DFT results

cubic Li3Sb, -1.2% biaxial strain in the (111) plane | GLLB-SC | conduction-band effective mass: 0.36 m₀
Ba3Zr2TiO9 [P-3m1] | rSCAN | volume: 14.1 Å³ per atom